{"compound": "a Ge dangling bond (backed by two Ge and one O) near the interface of Al2O3 on Ge(001)", "system": "0.3 Å into the Ge from interface 2, the lower (001) face of Ge against Al2O3, total charge 0, reaction: Ge-H → bare Ge + H in a nearby bond", "method": "HSE06", "remark": "one path at one site in one model; not checked against measurements", "forward barrier [eV]": 1.89, "reverse barrier [eV]": 0.42, "reaction energy (final less initial state) [eV]": 1.48}